Ru(CH3C(CH2)CH3)Cl3/RuAl(110) (Al/Ru-terminated) was studied in rev-vdW-DF2, where its C-H bond length of the adsorbed species equals 1.16 Å, its longest carbon-carbon bond length in the adsorbate equals 1.52 Å and its longest ruthenium-chlorine bond length in the adsorbate equals 2.40 Å.